{"formula": "tetragonal CaPd4Al (113)", "sg": "P4/mmm", "xc": "r2SCAN", "surface energy [J m-2]": 1.31}
{"formula": "monoclinic LiPr2TaO6 (11-2)", "sg": "P21/c", "xc": "r2SCAN", "surface energy [J m-2]": 1.11}
{"formula": "tetragonal V2W13MoSnAs (001)", "sg": "I4mm", "xc": "r2SCAN", "surface energy [J m-2]": 0.38}
{"formula": "tetragonal HgIn2SnS6 (001)", "sg": "I41/amd", "xc": "r2SCAN+rVV10", "surface energy [J m-2]": 0.41}
{"formula": "monoclinic CdPtO2(OH)2 (011)", "sg": "P21/c", "xc": "r2SCAN+rVV10", "surface energy [J m-2]": 1.37}
{"formula": "Heusler Pd2HfSn", "sg": "Fm-3m", "case": "(331) surface", "xc": "PBEsol", "surface energy [J m-2]": 1.52}
{"formula": "monoclinic NaHfO(AsO4)", "sg": "C2/c", "case": "(100) surface", "xc": "r2SCAN", "surface energy [J m-2]": 0.69}
{"formula": "Mg2Cu3Si-type Mn2Co3Ge (10-11)", "xc": "r2SCAN", "surface energy [J m-2]": 1.94}
{"formula": "monoclinic Ba2Sr2Ta3NbO14 (10-1)", "sg": "Cm", "xc": "r2SCAN", "surface energy [J m-2]": 1.09}
{"formula": "CaYGaGeO6", "sg": "Pm", "case": "(11-1) surface", "xc": "r2SCAN", "surface energy [J m-2]": 1.52}
{"formula": "orthorhombic BaBeO2 (010)", "sg": "Fmmm", "xc": "r2SCAN", "surface energy [J m-2]": 0.06}
{"formula": "orthorhombic SiC (110)", "sg": "Cmc21", "xc": "r2SCAN", "surface energy [J m-2]": 2.74, "lab value": "SiC (phase not stated): mean surface energy 2.8 J/m² (ceramic)"}
{"formula": "hexagonal MgSe (0001)", "sg": "P63/mmc", "xc": "r2SCAN", "surface energy [J m-2]": 0.23}
{"formula": "tetragonal PbS2 (213)", "sg": "I4/mcm", "xc": "r2SCAN+rVV10", "surface energy [J m-2]": 0.50}
{"formula": "orthorhombic HgCd2F6 (031)", "sg": "Immm", "xc": "r2SCAN+rVV10", "surface energy [J m-2]": 0.58}
{"formula": "tetragonal Rb2CuAsSe4 (100)", "sg": "I-4", "xc": "r2SCAN", "surface energy [J m-2]": 0.22}
{"formula": "monoclinic PbCdBr4 (110)", "sg": "P2/c", "xc": "r2SCAN+rVV10", "surface energy [J m-2]": 0.22}
{"formula": "hexagonal Cu2SiO3 (0001)", "sg": "P63/mmc", "xc": "r2SCAN", "surface energy [J m-2]": 0.66}
{"formula": "monoclinic Ac2MgHfSe6 (010)", "sg": "P21/c", "xc": "r2SCAN+rVV10", "surface energy [J m-2]": 0.75}
{"formula": "tetragonal LaAcCoAlO6 (110)", "sg": "P42/mmc", "case": "without spin polarization", "xc": "r2SCAN", "surface energy [J m-2]": 1.80}
{"formula": "monoclinic Na2Dy2Cu4Sc2S9 (001)", "sg": "C2/m", "case": "alt. termination", "xc": "r2SCAN", "surface energy [J m-2]": 0.54}
{"formula": "triclinic NiAl4GeO9 (1-21)", "sg": "P-1", "xc": "r2SCAN+U", "surface energy [J m-2]": 1.71}
{"formula": "tetragonal Sr2MgHgP2F2 (112)", "sg": "P-4m2", "xc": "r2SCAN+rVV10", "surface energy [J m-2]": 0.95}
{"formula": "orthorhombic LaOs2B2 (110)", "sg": "Fddd", "xc": "r2SCAN", "surface energy [J m-2]": 1.86}
{"formula": "monoclinic CoHf2Te2 (001)", "sg": "C2/m", "xc": "r2SCAN+rVV10", "surface energy [J m-2]": 0.22}
{"formula": "pseudocubic Si3P4", "sg": "P-43m", "case": "(211) surface", "xc": "r2SCAN", "remark": "may be polar", "surface energy [J m-2]": 1.02}
{"formula": "triclinic Ba24HgHf5O34(O2)", "sg": "P1", "case": "(2-10) surface", "xc": "r2SCAN", "surface energy [J m-2]": 0.63}
{"formula": "rhombohedral Cd9In14GeS32 (01-18)", "sg": "R3m", "xc": "r2SCAN", "surface energy [J m-2]": 0.47}
{"formula": "trigonal Th2Pa2O9 (01-11)", "sg": "P-3m1", "xc": "r2SCAN", "surface energy [J m-2]": 0.89}
{"formula": "hexagonal Lu2OsAl3 (11-22)", "sg": "P63/mmc", "xc": "r2SCAN", "surface energy [J m-2]": 1.56}
{"formula": "rhombohedral MnFe5Si4 (0001)", "sg": "R-3m", "xc": "r2SCAN", "surface energy [J m-2]": 1.90}
{"formula": "monoclinic BaCaH4 (001)", "sg": "P21/c", "xc": "r2SCAN", "surface energy [J m-2]": 0.46}